Computed values

Sc₆SnSe₅ (space group No. 12)
functional: r2SCAN meta-GGA
Sc 3d PDOS at E_F (states/eV/Sc atom): 0.89
Sn 5s PDOS at E_F (states/eV/Sn atom): 0.004
Sn 5p PDOS at E_F (states/eV/Sn atom): 0.16
Se 4p PDOS at E_F (states/eV/Se atom): 0.060

Sc2FeRu3 (space group R-3m)
functional: r2SCAN meta-GGA
Sc 3d PDOS at E_F (states/eV/Sc atom): 0.33
Fe 3d PDOS at E_F (states/eV/Fe atom): 0.50
Ru 4d PDOS at E_F (states/eV/Ru atom): 0.86

VMoPt₂ (space group No. 123)
functional: r2SCAN meta-GGA
V 3d PDOS at E_F (states/eV/V atom): 1.03
Mo 4d PDOS at E_F (states/eV/Mo atom): 0.93
Pt 5d PDOS at E_F (states/eV/Pt atom): 0.25

La₂RuRh₃P₄ (space group No. 115)
functional: r2SCAN meta-GGA
La 5d PDOS at E_F (states/eV/La atom): 0.58
La 4f PDOS at E_F (states/eV/La atom): 0.087
Ru 4d PDOS at E_F (states/eV/Ru atom): 0.61
Rh 4d PDOS at E_F (states/eV/Rh atom): 0.31
P 3p PDOS at E_F (states/eV/P atom): 0.23

Ca₃YAg₄ (space group No. 123)
functional: r2SCAN meta-GGA
Ca 3d PDOS at E_F (states/eV/Ca atom): 0.84
Y 4d PDOS at E_F (states/eV/Y atom): 1.07
Ag 4d PDOS at E_F (states/eV/Ag atom): 0.046

Ba₅CaMg₆ (space group No. 71)
functional: r2SCAN meta-GGA
Ba 5d PDOS at E_F (states/eV/Ba atom): 1.15
Ca 3d PDOS at E_F (states/eV/Ca atom): 0.72

Nb₃B₂As (space group No. 194)
functional: r2SCAN meta-GGA
Nb 4d PDOS at E_F (states/eV/Nb atom): 0.30
B 2p PDOS at E_F (states/eV/B atom): 0.11
As 4s PDOS at E_F (states/eV/As atom): 0.013
As 4p PDOS at E_F (states/eV/As atom): 0.16

MnRuAs6 (space group C2/m)
functional: r2SCAN meta-GGA
Mn 3d PDOS at E_F (states/eV/Mn atom): 0.19
Ru 4d PDOS at E_F (states/eV/Ru atom): 0.054
As 4s PDOS at E_F (states/eV/As atom): 0.007
As 4p PDOS at E_F (states/eV/As atom): 0.042

Hf4ZrZn (space group P4/mmm)
functional: r2SCAN meta-GGA
Hf 5d PDOS at E_F (states/eV/Hf atom): 0.92
Zr 4d PDOS at E_F (states/eV/Zr atom): 1.65
Zn 3d PDOS at E_F (states/eV/Zn atom): 0.015

ScCoBi (space group No. 216)
functional: r2SCAN meta-GGA
Sc 3d PDOS at E_F (states/eV/Sc atom): 0.66
Co 3d PDOS at E_F (states/eV/Co atom): 1.42
Bi 6s PDOS at E_F (states/eV/Bi atom): 0.011
Bi 6p PDOS at E_F (states/eV/Bi atom): 0.27

Ca3GaSi3 (space group Imm2)
functional: r2SCAN meta-GGA
Ca 3d PDOS at E_F (states/eV/Ca atom): 0.43
Ga 4s PDOS at E_F (states/eV/Ga atom): 0.074
Ga 4p PDOS at E_F (states/eV/Ga atom): 0.31
Si 3p PDOS at E_F (states/eV/Si atom): 0.20

Mg₄VPd₁₅ (space group No. 123)
functional: r2SCAN meta-GGA
V 3d PDOS at E_F (states/eV/V atom): 1.41
Pd 4d PDOS at E_F (states/eV/Pd atom): 0.92

Sr₂CaRuO₆ (space group No. 14)
functional: r2SCAN meta-GGA
Sr 4d PDOS at E_F (states/eV/Sr atom): 0.078
Ca 3d PDOS at E_F (states/eV/Ca atom): 0.027
Ru 4d PDOS at E_F (states/eV/Ru atom): 1.80
O 2p PDOS at E_F (states/eV/O atom): 0.43

MnPd₆Au (space group No. 123)
functional: r2SCAN meta-GGA
Mn 3d PDOS at E_F (states/eV/Mn atom): 0.15
Pd 4d PDOS at E_F (states/eV/Pd atom): 0.95
Au 5d PDOS at E_F (states/eV/Au atom): 0.20

Tc₂O₅ (space group No. 15)
functional: r2SCAN meta-GGA
Tc 4d PDOS at E_F (states/eV/Tc atom): 1.08
O 2p PDOS at E_F (states/eV/O atom): 0.25

La₄BiAs₃ (space group No. 47)
functional: r2SCAN+rVV10
La 5d PDOS at E_F (states/eV/La atom): 0.032
La 4f PDOS at E_F (states/eV/La atom): 0.011
Bi 6s PDOS at E_F (states/eV/Bi atom): 0.00
Bi 6p PDOS at E_F (states/eV/Bi atom): 0.077
As 4s PDOS at E_F (states/eV/As atom): 0.00
As 4p PDOS at E_F (states/eV/As atom): 0.033

VMoSi (space group No. 189)
functional: r2SCAN meta-GGA
V 3d PDOS at E_F (states/eV/V atom): 0.53
Mo 4d PDOS at E_F (states/eV/Mo atom): 0.29
Si 3p PDOS at E_F (states/eV/Si atom): 0.052

HfRhGe2 (space group Pbam)
functional: r2SCAN meta-GGA
Hf 5d PDOS at E_F (states/eV/Hf atom): 0.79
Rh 4d PDOS at E_F (states/eV/Rh atom): 0.67
Ge 4s PDOS at E_F (states/eV/Ge atom): 0.049
Ge 4p PDOS at E_F (states/eV/Ge atom): 0.23

Ca₄PtGe₃ (space group No. 25)
functional: r2SCAN meta-GGA
Ca 3d PDOS at E_F (states/eV/Ca atom): 0.42
Pt 5d PDOS at E_F (states/eV/Pt atom): 0.27
Ge 4s PDOS at E_F (states/eV/Ge atom): 0.036
Ge 4p PDOS at E_F (states/eV/Ge atom): 0.42

Ca3Zr2NbN6 (space group C2/m)
functional: r2SCAN meta-GGA
Ca 3d PDOS at E_F (states/eV/Ca atom): 0.15
Zr 4d PDOS at E_F (states/eV/Zr atom): 0.27
Nb 4d PDOS at E_F (states/eV/Nb atom): 0.55
N 2p PDOS at E_F (states/eV/N atom): 0.067

Zr2Mo4Ga3C3 (space group C2/c)
functional: r2SCAN meta-GGA
Zr 4d PDOS at E_F (states/eV/Zr atom): 0.45
Mo 4d PDOS at E_F (states/eV/Mo atom): 0.92
Ga 4s PDOS at E_F (states/eV/Ga atom): 0.025
Ga 4p PDOS at E_F (states/eV/Ga atom): 0.15
C 2p PDOS at E_F (states/eV/C atom): 0.12

NiPdIn₄ (space group No. 140)
functional: r2SCAN meta-GGA
Ni 3d PDOS at E_F (states/eV/Ni atom): 0.53
Pd 4d PDOS at E_F (states/eV/Pd atom): 0.23
In 5s PDOS at E_F (states/eV/In atom): 0.10
In 5p PDOS at E_F (states/eV/In atom): 0.32

Sc₃Zn₂Sn (space group No. 65)
functional: r2SCAN meta-GGA
Sc 3d PDOS at E_F (states/eV/Sc atom): 0.93
Zn 3d PDOS at E_F (states/eV/Zn atom): 0.013
Sn 5s PDOS at E_F (states/eV/Sn atom): 0.015
Sn 5p PDOS at E_F (states/eV/Sn atom): 0.11

Pr₂Sc₃Si₄ (space group No. 62)
functional: r2SCAN meta-GGA
Pr 5d PDOS at E_F (states/eV/Pr atom): 1.06
Sc 3d PDOS at E_F (states/eV/Sc atom): 1.22
Si 3p PDOS at E_F (states/eV/Si atom): 0.20